DFT results

SCAN run on Cd₂SeTe (No. 115) (remark: doubtful: it includes the strain energy of another functional's geometry) finished: ΔH_mix relative to CdTe (F-43m) and CdSe (F-43m) = 15.00 meV atom⁻¹